Crystal	Symmetry	Theory	Result
Mg4ZnSe5	R-3m, rhombohedral	GW (G0W0 from PBEsol)	calculated minimum vertical band gap 2.309 eV
V2AgGa	P4/mmm, tetragonal	DFT-r2SCAN	300 K lattice-scattering resistivity in the basal plane 20.53 micro-ohm cm; phonon-limited resistivity along the c axis at 300 K 35.17 micro-ohm cm; electron-phonon coupling parameter 0.456; electron mean free path λ (300 K) 4.225 nm